Compound & Symmetry & Case & Theory & E_ads(H) on an anion [eV] \\
\hline
cobalt vanadium oxide (CoVO₄) & Cmcm & (011) face, on: anion & r²SCAN+U & -1.92 \\
Co₂Ge₃SbO₁₂ (101̄) & P2₁ & - & r²SCAN+U & -2.58 \\
pyrochlore Lu₂V₂O₇ (211) & - & on: anion & r²SCAN+U & -1.15 \\
NiTi11O24 & Immm & (100) surface, on: anion, u: Ni 4.4 & r²SCAN+U with 4.4 eV on Ni & -2.90 \\